First-principles data

Q: What does PET-MAD-S 1.6 (machine-learned potential) give for W substituting for Pt (next to 3 Pt and 3 Te) in Pt2Te3 (No. 12) (1 of 12 replaced) (remark: doubtful: it includes the strain energy of another functional's geometry)?
A: The ΔE_sub is 2.0 eV.